Calculated properties

Within r²SCAN, the point defect Cd_Ga in Ga3AlRh4Li8 (P-43m, no. 215) (1 of 6 replaced) is found to have a lattice constant a of 5.984 Å, a mean distance from the doped site to its 8 nearest neighbours of 2.682 Å and a change in volume per atom of 2.032 %. Within r²SCAN, a freestanding sheet of HfTeSe4 is found to have a lattice constant a of 3.856 Å, a lattice constant b of 6.820 Å and a height between the outermost atoms of 3.177 Å. Al5CuNi4 (P4/mmm, no. 123) was studied in r²SCAN, where its lattice constant a equals 2.892 Å, its lattice constant c equals 14.28 Å, its density equals 6.023 g/cm³, its mean distance to the nearest neighbour equals 2.482 Å and its shortest distance between two atoms equals 2.466 Å. Within GGA-PBEsol, SmKTe2 (R-3m, no. 166) is found to have a lattice constant a of 4.557 Å, a lattice constant c of 24.10 Å, a density of 5.113 g/cm³, a mean distance to the nearest neighbour of 3.225 Å and a mean distance from Sm to its 6 nearest neighbours of 3.132 Å. The point defect Y_Sr in Zn2IrSr (R3m, no. 160) (1 of 8 replaced) was studied in r²SCAN, where its lattice constant a equals 4.347 Å, its lattice constant c equals 15.94 Å, its mean distance from the doped site to its 11 nearest neighbours equals 3.214 Å and its change in volume per atom equals -1.550 %. La substituting for Ba in Ba2CaS3 (P-3m1) (12.5% La) was studied in r²SCAN, where its lattice constant a equals 4.331 Å, its lattice constant c equals 10.65 Å, its mean distance from the doped site to its 6 nearest neighbours equals 2.978 Å and its change in volume per atom equals -2.530 %. Sn substituting for As (next to 4 Ga) in In2Ga3As2Sb3 (Cm) (1 in 6) was studied in r²SCAN, where its lattice constant a equals 14.43 Å, its lattice constant b equals 4.324 Å, its lattice constant c equals 10.64 Å, its mean distance from the doped site to its 4 nearest neighbours equals 2.624 Å and its change in volume per atom equals 1.495 %. Within r²SCAN, PdPtTe2Se2 (P21/c, no. 14) is found to have a lattice constant a of 6.449 Å, a lattice constant b of 6.397 Å and a lattice constant c of 6.461 Å. The point defect Au_In in corundum-type In2O3 (x_Au = 25%) was studied in HSE, where its lattice constant a equals 5.508 Å, its lattice constant c equals 14.59 Å, its mean distance from the doped site to its 6 nearest neighbours equals 2.209 Å and its change in volume per atom equals 0.757 %. Within r²SCAN, Mo5Ru8Co (Cm) is found to have a lattice constant a of 22.65 Å, a lattice constant b of 2.720 Å and a lattice constant c of 6.397 Å. Within GGA-PBEsol, Al4RhMg2Ge2 (C2/m, no. 12) is found to have a lattice constant a of 5.736 Å, a lattice constant b of 5.730 Å and a lattice constant c of 10.14 Å. Within r²SCAN, AgCo4WNb2 (Pmmm, no. 47) is found to have a lattice constant a of 3.729 Å, a lattice constant b of 3.823 Å, a lattice constant c of 7.518 Å, a density of 11.05 g/cm³, a mean distance to the nearest neighbour of 2.569 Å and a mean distance from Ag to its 12 nearest neighbours of 2.741 Å. As substituting for Si (8-fold site) in ScRh3Si7 (R-3c) (1 in 28) was studied in r²SCAN, where its lattice constant a equals 7.546 Å, its lattice constant c equals 19.64 Å, its mean distance from the doped site to its 8 nearest neighbours equals 2.634 Å and its change in volume per atom equals 0.594 %. cubic Laves phase Fe2Yb (Fd-3m, no. 227) was studied in r²SCAN, where its lattice constant a equals 7.303 Å. Measurements on it find a = 7.239 Å (MgCu2 type (C15)). Sn substituting for Ti in Ti2AlC MAX phase (P63/mmc) (1 in 16) was studied in r²SCAN, where its lattice constant a equals 3.068 Å, its lattice constant c equals 13.75 Å, its mean distance from the doped site to its 3 nearest neighbours equals 2.357 Å and its change in volume per atom equals 0.924 %. Within r²SCAN, the point defect Sb_W in wolframite WNiO4 (x_Sb = 12.5%) (remark: not the ground state) is found to have a lattice constant a of 4.569 Å, a lattice constant b of 5.639 Å, a lattice constant c of 4.920 Å, a mean distance from the doped site to its 6 nearest neighbours of 1.997 Å and a change in volume per atom of -0.341 %. Within r2SCAN+D3(BJ), Ti2SiAsTe2 (P-4m2, no. 115) is found to have a lattice constant a of 3.583 Å, a lattice constant c of 9.677 Å, a density of 6.067 g/cm³, a mean distance to the nearest neighbour of 2.679 Å and a mean spacing of the layers of 9.677 Å. Within HSE, S substituting for I (site 1 of 3) in CsBe2I5 (C2) (1 in 20) is found to have a lattice constant a of 12.04 Å, a lattice constant b of 6.300 Å, a lattice constant c of 8.506 Å, a mean distance from the doped site to its 2 nearest neighbours of 2.049 Å and a change in volume per atom of -0.452 %. SnGeSeTe (R3m, no. 160) was studied in r²SCAN, where its lattice constant a equals 4.206 Å, its lattice constant c equals 22.06 Å, its density equals 5.866 g/cm³, its mean distance to the nearest neighbour equals 2.828 Å and its shortest distance between two atoms equals 2.824 Å. Within r²SCAN, the point defect Sb_Pb (site 3 of 3) in Sn3Pb3Se2Te4 (Cm, no. 8) (1 of 9 replaced) (remark: doubtful: the k-mesh, or the interpolation on it, may be too coarse) is found to have a lattice constant a of 14.85 Å, a lattice constant b of 4.457 Å, a lattice constant c of 12.88 Å, a mean distance from the doped site to its 6 nearest neighbours of 3.175 Å and a change in volume per atom of -0.502 %. Within GGA-PBEsol, ZnMn2Zr3 (P4/mmm, no. 123) is found to have a lattice constant a of 3.182 Å, a lattice constant c of 9.707 Å, a density of 7.587 g/cm³, a mean distance to the nearest neighbour of 2.729 Å and a shortest distance between two atoms of 2.685 Å. Within r²SCAN, the point defect W_Ti in InTiHf2N (P4/mmm, no. 123) (1 of 6 replaced) is found to have a lattice constant a of 4.521 Å, a lattice constant c of 4.067 Å, a mean distance from the doped site to its 2 nearest neighbours of 2.144 Å and a change in volume per atom of 0.032 %. Within r²SCAN, AlPt2 (Pnma, no. 62) is found to have a lattice constant a of 5.416 Å, a lattice constant b of 4.077 Å and a lattice constant c of 7.930 Å. Within r²SCAN, Zn2CuPd6 (Fmmm, no. 69) is found to have a lattice constant a of 4.047 Å, a lattice constant b of 10.34 Å, a lattice constant c of 12.13 Å, a density of 10.90 g/cm³, a mean distance to the nearest neighbour of 2.576 Å and a shortest distance between two atoms of 2.563 Å.